First-principles data

HSE06 predicts that In5P2Sb3 (Immm) (+3.38% shear strain between [100] and [001]) has a density of states within about 0.2 eV of the Fermi energy of 0.413 states/eV per atom.
GFN1-xTB (tight binding) gives B4N3Sb (Amm2, no. 38) (on the lattice of B4N3As) a density of states within about 0.2 eV of the Fermi energy of 0.287 states/eV per atom.
LDA predicts that InCuGa2Te4 (I-42m) has a density of states within about 0.2 eV of the Fermi energy of 0.561 states/eV per atom.
HISS gives PdPt5B2 (Immm, no. 71) (on the lattice of PdNi5B2) a density of states within about 0.2 eV of the Fermi energy of 0.280 states/eV per atom.
MVS predicts that Ti4CrNi3 (P4/mmm, no. 123) has a density of states within about 0.2 eV of the Fermi energy of 1.171 states/eV per atom.
r2SCAN predicts that Pt3Ni3Mg2 (Pmmm, no. 47) (on the lattice of Pt3Ni3Zn2) has a density of states within about 0.2 eV of the Fermi energy of 0.592 states/eV per atom, a degree of spin polarisation around EF of -49.23 %, a shear modulus (VRH average) of 88.59 GPa, a modulus of elasticity (Hill average) of 232.9 GPa, a largest local spin magnetic moment μ_spin of 0.763 μ_B and a Poisson's ratio (Voigt–Reuss–Hill average) of 0.314.
HSE06 predicts that NiCu2 (C2/m, no. 12) (at 16 GPa) has a density of states within about 0.2 eV of the Fermi energy of 0.334 states/eV per atom.
PBEsol gives Ga3PAs2 (Immm) a density of states within about 0.2 eV of the Fermi energy of 0.498 states/eV per atom.
revTPSS gives TiWSe4 (P2/m, no. 10) (on the lattice of HfWSe4) a density of states within about 0.2 eV of the Fermi energy of 0.657 states/eV per atom.
AM05 predicts that Cr2Ni2C (R-3m, no. 166) has a density of states within about 0.2 eV of the Fermi energy of 1.358 states/eV per atom.
LDA gives MgAuAs (P63/mmc, no. 194) (on the lattice of MgAuP) a density of states within about 0.2 eV of the Fermi energy of 0.184 states/eV per atom.
r2SCAN gives Ag2PdSn (P21/m, no. 11) (+3% shear strain between [010] and [100]) a density of states within about 0.2 eV of the Fermi energy of 0.333 states/eV per atom, an elastic strain energy of 0.476 meV atom⁻¹ and a tangential stress of 0.309 GPa.
HSE12s predicts that PbCd2SnSe4 (Pmmm, no. 47) has a density of states within about 0.2 eV of the Fermi energy of 0.118 states/eV per atom.
HSE06 gives VPd6Au2 (C2/m, no. 12) (remark: doubtful: the run may have ended in a false, metastable or unconverged electronic or spin state) a density of states within about 0.2 eV of the Fermi energy of 0.330 states/eV per atom, a degree of spin polarisation around EF of 2.11 % and a largest local spin magnetic moment μ_spin of 1.950 μ_B.
r2SCAN predicts that IrCoZn6 (Pmm2, no. 25) has a density of states within about 0.2 eV of the Fermi energy of 0.431 states/eV per atom, a shear modulus (VRH average) of 50.90 GPa, a modulus of elasticity (Hill average) of 137.0 GPa, a Poisson's ratio (Voigt–Reuss–Hill average) of 0.346, a vL (polycrystal) of 4.603 km/s and a transverse sound velocity vt of the polycrystalline aggregate of 2.234 km/s.
r²SCAN+rVV10 gives Ir3AgCu2Al2 (Pmmm, no. 47) a density of states within about 0.2 eV of the Fermi energy of 0.411 states/eV per atom.